Computed values

* lead silicide (Pb₅Si₃) (Pm, monoclinic): DFT-LDA average DOS within approximately ±0.2 eV of the Fermi level 0.214 states/eV per atom
* lanthanum yttrium copper germanide (LaYCuGe) (Amm2, orthorhombic): GGA-PBEsol E_f -0.54 eV atom⁻¹
* Sn2Ge2SSe2Te (Pmm2): r²SCAN E_f -0.21 eV atom⁻¹
* Ti₂P₂TeSe (Imm2, orthorhombic): PET-OMat-S (machine-learned potential) wavenumber of the lowest-lying optical phonon at the Brillouin zone centre (negative if imaginary) 113.9 cm-1
* ZrVGe (I4/mmm): r2SCAN+SOC V/N 16.9 Å³ per atom
* tin lead silicide (Sn₂PbSi) (I-42d, tetragonal), uniaxial [110] strain of -1%: GGA-PBEsol (remark: without LO-TO splitting) maximum zone-center phonon frequency (no LO-TO splitting) 322 cm-1
* hafnium zirconium vanadium nitride (Hf₂ZrVN₄) (P4mm, tetragonal): HISS (remark: not the ground state) average DOS within approximately ±0.2 eV of the Fermi level 0.187 states/eV per atom, spin polarization near the Fermi level 6.16 %
* TaNb6Zn (Pm-3): GGA-PBEsol V/N 17.3 Å³ per atom
* Cd₂Pb₃S₃Se₂ (Imm2, orthorhombic): GGA-PBEsol effective mass of electrons 0.70 m0
* radium strontium bromide (Ra₂SrBr₆) (P-62m, hexagonal): PET-MAD-S 1.6 (machine-learned potential) Hill shear modulus 12.21 GPa, aggregate Young's modulus Y (VRH) 32.33 GPa, elastic tensor component C11 48.04 GPa, elastic tensor component C12 25.52 GPa, elastic tensor component C13 22.55 GPa, elastic tensor component C33 40.14 GPa
* bismuth selenide (Bi₂Se₃) (P2₁/m, monoclinic), -3% isotropic strain within the (100) plane: r2SCANh+SOC theoretical VBM–CBM gap 0.98 eV; vs observed: unstrained Bi2Se3 (tetradymite type, R-3m): band gap = 0.28 eV
* Bi₃O₄I (P4/mmm, tetragonal): r2SCANh theoretical minimum direct energy gap 2.686 eV
* yttrium niobium oxide (YNbO₄) (P2/c, monoclinic): SOGGA11 E_f -2.82 eV atom⁻¹
* high-pressure clinoenstatite (MgSiO₃) (C2/c, monoclinic), 8 GPa: GGA-PBEsol wavenumber of the lowest-lying optical phonon at the Brillouin zone centre (negative if imaginary) 161.7 cm-1
* AgSb3O6 (P2/m), on the lattice of AgBi3O6: GGA-PBEsol theoretical VBM–CBM gap 0.00 eV
* zinc titanium oxide (Zn₆TiO₈) (Fm-3m, cubic), uniaxial [111] strain of +1.5%: HSE theoretical VBM–CBM gap 3.26 eV
* intermetallic RuNiCu₄ (P4/mmm, tetragonal): SevenNet-l3i5 (machine-learned potential) V/N 12.0 Å³ per atom
* barium cadmium silver germanide (BaCdAgGe₂) (I-4m2, tetragonal): r²SCAN calculated density 6.974 g cm⁻³, mean nearest-neighbor separation 2.825 Å, a-axis length 4.628 Å, c 11.18 Å, mean Cd-site bond distance (CN = 4) 2.773 Å
* VPt2Ga (Fm-3m): GGA-PBEsol average DOS within approximately ±0.2 eV of the Fermi level 1.173 states/eV per atom, Fermi velocity averaged over the Fermi surface 2.605 10⁵ m/s, spin polarization near the Fermi level 47.92 %, largest local magnetic moment (spin contribution) 1.438 μ_B
* L12 CrPt₃: GGA-PBEsol E_f -0.24 eV atom⁻¹
* Sr₂AuO₂Cl (R-3m, rhombohedral), at the lattice parameters of Sr₂AuO₂Br: r²SCAN static k value 8.7
* Ca4La3YZn4 (Cm): vdW-DF3-opt2 average DOS within approximately ±0.4 eV of the Fermi level 1.028 states/eV per atom
* D022 Pd₃In, [110] axis strained by +2.25%, remaining dimensions unchanged: GGA-PBEsol average DOS within approximately ±0.2 eV of the Fermi level 0.430 states/eV per atom, Fermi velocity averaged over the Fermi surface 6.108 10⁵ m/s, strain energy 5.414 meV/atom, tension-positive uniaxial stress 4.776 GPa
* pyroxene-type BiGaO₃, uniaxial [001] strain of +1.2%: r2SCAN+D4 wavenumber of the lowest-lying optical phonon at the Brillouin zone centre (negative if imaginary) 15.40 cm-1, ⟨ε∞⟩ 4.770, static refractive index n(0) averaged over directions 2.184
* intermetallic CaZrPd₂ (P4/mmm, tetragonal): r²SCAN e-ph resistivity at 300 K (I ∥ ab) 15.07 μΩ-cm, phonon contribution to the c-axis resistivity at 300 K 26.11 μΩ-cm, total EPC strength λ 0.309, 300 K electron mean free path 7.810 nm
* Al₃B₂P₄Sb (R3m, rhombohedral): r²SCAN wavenumber of the lowest-lying optical phonon at the Brillouin zone centre (negative if imaginary) 44.03 cm-1
* lithium silver aluminum selenide (LiAgAl₂Se₄) (I-4, tetragonal): GGA-PBEsol (remark: doubtful) harmonic mean of the directional hole effective masses 1.451 m0
* intermetallic Ag₂La₃In (P4/mmm, tetragonal): SevenNet-0 (machine-learned potential) elastic tensor component C44 10.40 GPa, Poisson's ratio from the Hill-averaged bulk and shear moduli 0.419, polycrystalline longitudinal sound velocity 2.877 km/s, transverse wave speed cT in a polycrystalline solid 1.076 km/s, θD^el 118.0 K
* Ru3Cu2Al5 (P4/mmm): mBEEF average DOS within approximately ±0.2 eV of the Fermi level 0.465 states/eV per atom
* tetragonal BaO2 (I4/mmm), +4.5% shear strain between [001] and [110]: vdW-DF-cx theoretical minimum direct energy gap 2.122 eV
* In₂Al₂PSbAs₂ (Pm, monoclinic): HSE03+SOC theoretical VBM–CBM gap 0.99 eV
* scandium carbide (Sc₃C₂) (P-3m1, trigonal): DFT-LDA E_f -0.50 eV atom⁻¹